Computed values

According to r2SCAN meta-GGA, a (010)-oriented surface of Au5Pt (Cmmm) (17.9 Å film) (remark: doubtful: the k-mesh, or the interpolation on it, may be too coarse) has a work function of 5.12 eV. According to HSE06 hybrid DFT, a film with its surfaces parallel to the (101) planes of HfPt2 (about 13 Å thick ({301} on the underlying tetragonal axes), with Cu for the outermost Pt) has a work function of 4.14 eV. At the MVS level, an isolated sheet of MoSe3SnTe (Pm) (2 layers) (remark: doubtful) shows a work function of 5.85 eV. According to r²SCAN+D3(BJ)-ATM, a (101)-oriented surface of Cu3O6Sr2Y (P4/mmm) (10.7 Å film) has a work function of 3.51 eV. According to DFT-LDA, a film with its surfaces parallel to the (100) planes of Al2GaLaPd (about 9 Å thick ({100} on the underlying tetragonal axes)) has a work function of 4.09 eV. At the r2SCAN meta-GGA level, the (11-20) surface of HfZrAsP (P-3m1) (7.4 Å film) shows a work function of 4.01 eV. According to optB88-vdW, a (110)-oriented surface of GaInLaY (F-43m) (5.3 Å film) has a work function of 3.31 eV. According to DFT (PBEsol), the (10-10) surface of SrAu4CuGa2 (R-3m) (5.1 Å film) has a work function of 3.78 eV. At the HSE06 hybrid DFT level, the (001) surface of Sr5Sn2 (C2/c) (12.6 Å film) (remark: doubtful: this k-mesh is coarse for a metal) shows a work function of 3.05 eV. According to r²SCAN+rVV10, the (100) surface of TiNi2Al5 (I4/mmm) (5.9 Å film) has a work function of 4.59 eV. According to r²SCAN+SOC, a (100)-oriented surface of AsCu2SbSr (P4/nmm) (6.6 Å film) has a work function of 4.07 eV. According to r2SCAN meta-GGA, a film with its surfaces parallel to the (11-20) planes of CZr3 (about 8 Å thick) has a work function of 3.12 eV. At the r²SCAN+rVV10 level, a (010)-oriented surface of LuNi (Pnma) (8.0 Å film) shows a work function of 3.78 eV. According to r²SCAN+SOC, a (100)-oriented surface of AgPt2 (P21/m) (8.1 Å film) has a work function of 4.74 eV. According to DFT (PBEsol), the (110) surface of RhNiZn2 (Fm-3m) (4.1 Å film) has a work function of 4.74 eV. At the HSE06 hybrid DFT level, a (10-11)-oriented surface of ordered YGa1.5Al1.5 (R-3m) (10.4 Å film) shows a work function of 3.55 eV. At the r²SCAN+rVV10 level, a (010)-oriented surface of NiPd2 (Immm) (9.2 Å film) shows a work function of 4.89 eV. According to HISS, a (110)-oriented surface of Ag2InY (Fm-3m) (7.3 Å film) has a work function of 3.85 eV. At the HSE03 level, a (311)-oriented surface of face-centered cubic iridium (6.9 Å film) shows a work function of 5.25 eV. When Ir (Fm-3m) is measured, the work function is 5.6 eV (typical value). According to optB88-vdW, a (001)-oriented surface of O4RuY (P21/c) (10.8 Å film) has a work function of 4.60 eV. At the TM level, a (100)-oriented surface of O4SbTl (Cmmm) (13.7 Å film) shows a work function of 7.13 eV. According to DFT-LDA, a film with its surfaces parallel to the (010) planes of AlCe2Ru2 (about 10 Å thick, with La for the outermost Ce) has a work function of 2.63 eV. At the DFT (PBEsol) level, a (11-20) film of TiSe (about 8 Å thick, with S for the outermost Se) shows a work function of 3.60 eV. At the DFT-LDA level, a (100)-oriented surface of IrRuSi2Sr (I-4m2) (6.2 Å film) shows a work function of 4.14 eV. At the DFT (PBEsol) level, a (0001)-oriented surface of C40 niobium digermanide (13.5 Å film) shows a work function of 4.27 eV. According to DFT (PBEsol), a (001)-oriented surface of Co2Fe3Pt4 (C2/m) (15.0 Å film) has a work function of 4.43 eV. At the HSE06 hybrid DFT level, the (11-20) surface of V2ZnN (R-3m) (5.7 Å film) shows a work function of 3.58 eV. According to HSE06 hybrid DFT, a (10-10)-oriented surface of AsSc2 (P-62m) (6.3 Å film) has a work function of 3.47 eV. At the DFT (PBEsol) level, a (100)-oriented surface of Au3Pd4Sn (I4/mmm) (4.2 Å film) shows a work function of 5.02 eV. According to r²SCAN+SOC, the (110) surface of Ca5ZnIn4 (P4/mmm) (8.0 Å film) (remark: doubtful: the cells may differ in a second way, such as a distortion that only some of them made, so their differences needn't come from the stated change) has a work function of 3.46 eV. At the r2SCAN meta-GGA level, a (10-11)-oriented surface of C3V4 (R-3m) (7.5 Å film) shows a work function of 4.78 eV. According to DFT (PBEsol), the (110) surface of V8Au (I4/mmm) (6.3 Å film) has a work function of 4.75 eV.